DFT results

| Formula | Case | Method | Remark | Bader charge of the attacked Ge [e] | Bader charge of the leaving Se [e] | Bader charge of the molecule's N [e] | Bader charge of the transferred H [e] |
|---|---|---|---|---|---|---|---|
| amorphous phase of GeSe | reaction Ge-Se + NH3 → Ge-NH2 + H-Se of one molecule with one Ge-Se bond, with the molecule sitting beside a single 2.51 Å bond picked because its product lies low, unreacted, with 3 Se on the attacked Ge and 2 Ge on the leaving Se at 101° to the bond | r²SCAN+rVV10 | a learned potential made the glass | 0.87 | -0.68 | -1.27 | 0.44 |